Computed values

orthorhombic intermetallic La2InGa2 (Immm) by r²SCAN → density 6.72 g/cm³, energy above competing phases 92 meV/atom, cohesive energy 3.84 eV/atom, states at Fermi level 0.84 per eV per atom